Calculated properties

crystal, space group, system, method, remark, principal ⁶⁹Ga hyperfine value (smallest in size) [MHz], principal ⁶⁹Ga hyperfine value (middle in size) [MHz], principal ⁶⁹Ga hyperfine value (largest in size) [MHz]
wurtzite GaN, P63mc, "Cd_Ga–Ge_Ga, charge +1, spin 1/2, about C1 symmetry, nucleus: Ga with 4 N at 1.93 to 1.95 Å, 1.95 Å from the atom with the most spin, the higher in isotropic coupling's size of 2 such", hybrid DFT (HSE06), the isotropic part lacks core polarization, -84.1, -87.5, -88.4